DFT-r2SCAN predicts that Na₃PO₃S [R3c, #161] has a mass per unit volume of 2.51 g cm⁻³, an energy relative to the most stable decomposition products of -19 meV atom⁻¹ and an atomization energy per atom of 4.33 eV atom⁻¹.
DFT-r2SCAN predicts that Ti₃Ir₂AlB₄ [P6₃/mmc, #194] has a mass per unit volume of 8.99 g cm⁻³, an energy relative to the most stable decomposition products of 187 meV atom⁻¹, an atomization energy per atom of 6.58 eV atom⁻¹ and a density of states at the Fermi energy of 0.33 per eV per atom.
DFT-r2SCAN predicts that NaIn₃P₂Te₂ [P-4m2, #115] has a mass per unit volume of 4.53 g cm⁻³, an energy relative to the most stable decomposition products of 33 meV atom⁻¹ and an atomization energy per atom of 2.98 eV atom⁻¹.
DFT-r2SCAN predicts that MoGeSi [P4/nmm, #129] has a mass per unit volume of 7.26 g cm⁻³, an atomization energy per atom of 5.04 eV atom⁻¹ and a density of states at the Fermi energy of 0.117 per eV per atom.
r2SCAN+U+rVV10 predicts that V2W3O14 [R-3m] has a mass per unit volume of 5.62 g cm⁻³ and an energy relative to the most stable decomposition products of 109 meV atom⁻¹.
DFT-r2SCAN gives Sc5Se6 [C2/m] a mass per unit volume of 4.84 g cm⁻³, an energy relative to the most stable decomposition products of -23 meV atom⁻¹, an atomization energy per atom of 5.15 eV atom⁻¹ and a density of states at the Fermi energy of 0.48 per eV per atom.
r2SCAN+rVV10 gives Li₂CdSnTe₄ [I-42m, #121] a mass per unit volume of 4.86 g cm⁻³, an energy relative to the most stable decomposition products of 4 meV atom⁻¹ and an atomization energy per atom of 2.90 eV atom⁻¹.
DFT-r2SCAN predicts that CuZn₂NiS₄ [I-42m, #121] has a mass per unit volume of 4.31 g cm⁻³, an energy relative to the most stable decomposition products of 65 meV atom⁻¹ and an atomization energy per atom of 3.54 eV atom⁻¹.
DFT-r2SCAN predicts that thallium uranate (Tl₂UO₄) [Pbam, #55] (spin-paired calculation) has a mass per unit volume of 8.90 g cm⁻³ and an atomization energy per atom of 5.25 eV atom⁻¹.
DFT-r2SCAN gives HgAl₂Te₄ [Pmn2₁, #31] a mass per unit volume of 5.53 g cm⁻³, an energy relative to the most stable decomposition products of 11 meV atom⁻¹ and an atomization energy per atom of 2.86 eV atom⁻¹. Experimentally, HgAl2Te4 (defect chalcopyrite (uncertain), I-4) has a density of 5.81 g/cm³.
r2SCAN+rVV10 gives Te17Se12 [P1] a mass per unit volume of 5.13 g cm⁻³, an energy relative to the most stable decomposition products of 122 meV atom⁻¹ and an atomization energy per atom of 2.46 eV atom⁻¹.
DFT-r2SCAN gives Pd₃PbH [Pm-3m, #221] a mass per unit volume of 12.51 g cm⁻³, an atomization energy per atom of 3.73 eV atom⁻¹ and a density of states at the Fermi energy of 0.607 per eV per atom.
r2SCAN+rVV10 gives Hg2InBi5 [Cm] a mass per unit volume of 10.77 g cm⁻³, an energy relative to the most stable decomposition products of 106 meV atom⁻¹, an atomization energy per atom of 2.01 eV atom⁻¹ and a density of states at the Fermi energy of 0.37 per eV per atom.
r2SCAN+rVV10 predicts that Sr₅Pt₂CuAgSb₄Cl₂ [R3m, #160] has a mass per unit volume of 6.37 g cm⁻³, an energy relative to the most stable decomposition products of 32 meV atom⁻¹, an atomization energy per atom of 4.19 eV atom⁻¹ and a density of states at the Fermi energy of 0.36 per eV per atom.
r2SCAN+rVV10 predicts that Cs₂CuSbSe₄ [Fddd, #70] has a mass per unit volume of 4.79 g cm⁻³, an energy relative to the most stable decomposition products of 56 meV atom⁻¹ and an atomization energy per atom of 3.17 eV atom⁻¹.
DFT-r2SCAN predicts that ScIrTe [F-43m, #216] has a mass per unit volume of 9.69 g cm⁻³, an energy relative to the most stable decomposition products of 73 meV atom⁻¹ and an atomization energy per atom of 5.48 eV atom⁻¹.